When CdRuGa (Cmcm) (in the unit cell of MgRuGa) is calculated with r²SCAN, the avg. NN distance r<sub>NN</sub> is 2.525 Å and the avg. NN distance at the Cd site (14 neighbors) is 2.917 Å.

When Ag<sub>2</sub>GeSTe<sub>2</sub> (Cmc2<sub>1</sub>) (+1.6% [100] uniaxial strain, lateral dimensions fixed) is calculated with r²SCAN, the avg. NN distance r<sub>NN</sub> is 2.482 Å, the shortest Ag–neighbor distance in the first coordination shell is 2.564 Å and the longest Ag–X distance (X = first-shell neighbor) is 2.907 Å.

When IrRhCoCu (P3m1) (spins up-up-down-down) is calculated with PBEsol, the avg. NN distance r<sub>NN</sub> is 2.556 Å.

We ran r²SCAN on Zr3NiO (Cmcm) (+1% uniaxial strain along [100], other dimensions held) and found that its avg. NN distance r<sub>NN</sub> is 2.375 Å, its shortest Ni–neighbor distance in the first coordination shell is 2.659 Å and its longest Ni–X distance (X = first-shell neighbor) is 2.670 Å.

When α-TiCr<sub>2</sub> (+2.4% [111] uniaxial strain, lateral dimensions fixed) is calculated with r²SCAN, the avg. NN distance r<sub>NN</sub> is 2.553 Å, the shortest Cr–neighbor distance in the first coordination shell is 2.407 Å and the longest Cr–X distance (X = first-shell neighbor) is 2.446 Å.

When In6PAs5 (C222) (+3% biaxial strain in the (100) plane, other dimensions held) is calculated with r²SCAN, the avg. NN distance r<sub>NN</sub> is 2.666 Å, the shortest In–neighbor distance in the first coordination shell is 2.630 Å and the longest In–X distance (X = first-shell neighbor) is 2.698 Å.

When NiCo<sub>2</sub>Sn<sub>2</sub> (Pmma) (in the unit cell of NiCo<sub>2</sub>Ge<sub>2</sub>) is calculated with PBEsol, the avg. NN distance r<sub>NN</sub> is 2.357 Å and the mean distance between the Sn site and its first-shell neighbors is 2.438 Å.

When Ta<sub>3</sub>B<sub>2</sub> (P4/mbm) (-4.5% biaxial (110) strain at constant perpendicular cell length) is calculated with r²SCAN, the avg. NN distance r<sub>NN</sub> is 2.176 Å, the shortest B–neighbor distance in the first coordination shell is 1.807 Å and the longest B–X distance (X = first-shell neighbor) is 1.896 Å.